At the HSE06 (relaxed in HSE06) + transition-state theory with r2SCAN prefactors level, V_O in low-density a-InGaZnO4 (5.24 g/cm³) (averaged over sites) (remark: a learned potential made the glass; not checked against measurements) shows a log10 of the lowest-barrier hop's rate per second (charge +2, the vacancy moves, at 100 °C) of 3.6, a log10 of the lowest-barrier hop's rate per second (charge +2, the vacancy moves, at 250 °C) of 6.3 and a log10 of the lowest-barrier hop's rate per second (charge +2, the vacancy moves, at 400 °C) of 7.8.